Calculated properties

compound, symmetry, system, method, result
Po1 Ru1 Sb1, P2_1/c, 99Ru Mössbauer spectrum, DFT-r2SCAN, Ru isomer shift δ (vs. Ru metal) -0.58 mm/s; quadrupolar coupling constant at the Ru nucleus -0.48 mm/s; V_zz(Ru) -6.15 ×10²¹ V/m²; EFG asymmetry (Ru) 0.37
Ru2 Y1, Fd-3m, 99Ru Mössbauer spectrum, DFT-r2SCAN, Ru isomer shift δ (vs. Ru metal) 0.15 mm/s; quadrupolar coupling constant at the Ru nucleus -0.15 mm/s; V_zz(Ru) -1.99 ×10²¹ V/m²; EFG asymmetry (Ru) 0.00
C14H13BN6ORuS, P-1, 99Ru Mössbauer spectrum, r²SCAN+rVV10, Ru isomer shift δ (vs. Ru metal) -0.21 mm/s; quadrupolar coupling constant at the Ru nucleus 0.73 mm/s; V_zz(Ru) 9.46 ×10²¹ V/m²; EFG asymmetry (Ru) 0.41
P12 Ru4 Y1, Im-3, 99Ru Mössbauer spectrum, DFT-r2SCAN, Ru isomer shift δ (vs. Ru metal) -0.19 mm/s; quadrupolar coupling constant at the Ru nucleus 0.68 mm/s; V_zz(Ru) 8.81 ×10²¹ V/m²; EFG asymmetry (Ru) 0.00
Cu1 O6 Ru1 Te1, C2/c, 99Ru Mössbauer spectrum, DFT-r2SCAN, Ru isomer shift δ (vs. Ru metal) -0.21 mm/s; quadrupolar coupling constant at the Ru nucleus 0.60 mm/s; V_zz(Ru) 7.70 ×10²¹ V/m²; EFG asymmetry (Ru) 0.20
B1 La1 Ru2 Zn2, P4/mmm, 99Ru Mössbauer spectrum, DFT-r2SCAN, Ru isomer shift δ (vs. Ru metal) -0.30 mm/s; quadrupolar coupling constant at the Ru nucleus 0.99 mm/s; V_zz(Ru) 12.8 ×10²¹ V/m²; EFG asymmetry (Ru) 0.52
Ag2RuF8, C2/m, 99Ru Mössbauer spectrum, DFT-r2SCAN, Ru isomer shift δ (vs. Ru metal) 0.02 mm/s; quadrupolar coupling constant at the Ru nucleus 0.23 mm/s; V_zz(Ru) 2.93 ×10²¹ V/m²; EFG asymmetry (Ru) 0.04
B1 Ge2 Ru3 Zr3, P-62m, 99Ru Mössbauer spectrum, DFT-r2SCAN, Ru isomer shift δ (vs. Ru metal) -0.26 mm/s; quadrupolar coupling constant at the Ru nucleus 0.41 mm/s; V_zz(Ru) 5.24 ×10²¹ V/m²; EFG asymmetry (Ru) 0.67
LaRuP2, P21/m, 99Ru Mössbauer spectrum, DFT-r2SCAN, Ru isomer shift δ (vs. Ru metal) -0.38 mm/s; quadrupolar coupling constant at the Ru nucleus 0.34 mm/s; V_zz(Ru) 4.45 ×10²¹ V/m²; EFG asymmetry (Ru) 0.07
TaVCrRu, F-43m, 99Ru Mössbauer spectrum, DFT-r2SCAN, Ru isomer shift δ (vs. Ru metal) 0.21 mm/s; quadrupolar coupling constant at the Ru nucleus 0.00 mm/s
Fe2 Ge1 Ru1, Pmmm, 99Ru Mössbauer spectrum, DFT-r2SCAN, Ru isomer shift δ (vs. Ru metal) -0.38 mm/s; quadrupolar coupling constant at the Ru nucleus -0.38 mm/s; V_zz(Ru) -4.89 ×10²¹ V/m²; EFG asymmetry (Ru) 0.66
La1 Ru3 Si7, R-3c, 99Ru Mössbauer spectrum, DFT-r2SCAN, Ru isomer shift δ (vs. Ru metal) -0.21 mm/s; quadrupolar coupling constant at the Ru nucleus 0.23 mm/s; V_zz(Ru) 2.93 ×10²¹ V/m²; EFG asymmetry (Ru) 0.99
Pt4 Rh3 Ru2, C2/m, 99Ru Mössbauer spectrum, DFT-r2SCAN, Ru isomer shift δ (vs. Ru metal) -0.15 mm/s; quadrupolar coupling constant at the Ru nucleus -0.06 mm/s; V_zz(Ru) -0.73 ×10²¹ V/m²; EFG asymmetry (Ru) 0.80
B4 Ru1 W1, P-6m2, 99Ru Mössbauer spectrum, DFT-r2SCAN, Ru isomer shift δ (vs. Ru metal) -0.23 mm/s; quadrupolar coupling constant at the Ru nucleus -0.79 mm/s; V_zz(Ru) -10.2 ×10²¹ V/m²; EFG asymmetry (Ru) 0.00
Co2RuGa4, I4/mmm, 99Ru Mössbauer spectrum, DFT-r2SCAN, Ru isomer shift δ (vs. Ru metal) -0.46 mm/s; quadrupolar coupling constant at the Ru nucleus -0.07 mm/s; V_zz(Ru) -0.93 ×10²¹ V/m²; EFG asymmetry (Ru) 0.00
Hf2 Mn1 Ru1, P4/mmm, 99Ru Mössbauer spectrum, DFT-r2SCAN, Ru isomer shift δ (vs. Ru metal) 0.06 mm/s; quadrupolar coupling constant at the Ru nucleus -0.25 mm/s; V_zz(Ru) -3.19 ×10²¹ V/m²; EFG asymmetry (Ru) 0.00
Cr2MnRuN, Amm2, 99Ru Mössbauer spectrum, DFT-r2SCAN, Ru isomer shift δ (vs. Ru metal) -0.14 mm/s; quadrupolar coupling constant at the Ru nucleus 0.12 mm/s; V_zz(Ru) 1.55 ×10²¹ V/m²; EFG asymmetry (Ru) 0.37
Sc2ZrRu, Immm, 99Ru Mössbauer spectrum, DFT-r2SCAN, Ru isomer shift δ (vs. Ru metal) 0.07 mm/s; quadrupolar coupling constant at the Ru nucleus -0.51 mm/s; V_zz(Ru) -6.58 ×10²¹ V/m²; EFG asymmetry (Ru) 0.95
Hf1 Mn1 Ru1 Zr1, P4mm, 99Ru Mössbauer spectrum, DFT-r2SCAN, Ru isomer shift δ (vs. Ru metal) -0.01 mm/s; quadrupolar coupling constant at the Ru nucleus 0.12 mm/s; V_zz(Ru) 1.58 ×10²¹ V/m²; EFG asymmetry (Ru) 0.00
Ba1 Hf1 O6 Ru1, P312, 99Ru Mössbauer spectrum, DFT-r2SCAN, Ru isomer shift δ (vs. Ru metal) 0.28 mm/s; quadrupolar coupling constant at the Ru nucleus -0.98 mm/s; V_zz(Ru) -12.7 ×10²¹ V/m²; EFG asymmetry (Ru) 0.07
Mg1 Ru2 Sn1, Fm-3m, 99Ru Mössbauer spectrum, DFT-r2SCAN, Ru isomer shift δ (vs. Ru metal) -0.65 mm/s; quadrupolar coupling constant at the Ru nucleus 0.00 mm/s
Pt2 Ru1 Sc3, P4/mmm, 99Ru Mössbauer spectrum, DFT-r2SCAN, Ru isomer shift δ (vs. Ru metal) -0.17 mm/s; quadrupolar coupling constant at the Ru nucleus 0.22 mm/s; V_zz(Ru) 2.85 ×10²¹ V/m²; EFG asymmetry (Ru) 0.00
Cu1 La2 Mg4 Ru1, Amm2, 99Ru Mössbauer spectrum, DFT-r2SCAN, Ru isomer shift δ (vs. Ru metal) -0.31 mm/s; quadrupolar coupling constant at the Ru nucleus 1.00 mm/s; V_zz(Ru) 13.0 ×10²¹ V/m²; EFG asymmetry (Ru) 0.66
Co1 Mn2 N4 Ru1, P1, 99Ru Mössbauer spectrum, DFT-r2SCAN, Ru isomer shift δ (vs. Ru metal) -0.20 mm/s; quadrupolar coupling constant at the Ru nucleus 0.38 mm/s; V_zz(Ru) 4.92 ×10²¹ V/m²; EFG asymmetry (Ru) 0.87